DFT results

tetragonal Nb3B2 (P4/mbm, No. 127), Mn incorporated on the Nb sublattice (Mn_Nb) (12-fold site), 4.17% Mn doping / HSE06 / electronic DOS in a window of about ±0.4 eV centered on the Fermi energy: 0.240 states/eV per atom
orthorhombic AgCuIn4 (Fmmm, No. 69), Ni incorporated on the Cu sublattice (Ni_Cu), 1 out of 4 / PBEsol / electronic DOS in a window of about ±0.4 eV centered on the Fermi energy: 0.382 states/eV per atom
Ti8CN4 (P-4m2), Mn substituting for Ti (site 1 of 4), 1 in 16 / r²SCAN+rVV10 / electronic DOS in a window of about ±0.4 eV centered on the Fermi energy: 0.523 states/eV per atom / spin polarization around the Fermi energy: 3.64 % / total spin magnetic moment of the cell: 3.279 μ_B / largest on-site spin moment: 3.109 μ_B
cubic Ti4Co7Ge6 (Im-3m, No. 229), Sn incorporated on the Ge sublattice (Sn_Ge), 1 out of 12 / r²SCAN+rVV10 / electronic DOS in a window of about ±0.4 eV centered on the Fermi energy: 0.740 states/eV per atom
orthorhombic TaIr (Pmma, No. 51), vanadium incorporated on the Ir sublattice (site 2 of 2), 8.33% V doping / BEEF-vdW / electronic DOS in a window of about ±0.4 eV centered on the Fermi energy: 0.769 states/eV per atom
trigonal Ba2Mg6Ga3 (P31m, No. 157) / HSE06 / electronic DOS in a window of about ±0.4 eV centered on the Fermi energy: 0.537 states/eV per atom
tetragonal Ti2Ta5Nb (I4/mmm, No. 139), neutral Ta vacancy (V_Ta) (next to 8 Ta), 32-atom supercell / rev-vdW-DF2 / electronic DOS in a window of about ±0.4 eV centered on the Fermi energy: 1.422 states/eV per atom
orthorhombic TiIr (Cmcm, No. 63), (010)-oriented surface, 4.1-Å-thick slab / r2SCAN (remark: doubtful: the cells may differ in a second way, such as a distortion that only some of them made, so their differences needn't come from the stated change) / electronic DOS in a window of about ±0.4 eV centered on the Fermi energy: 0.878 states/eV per atom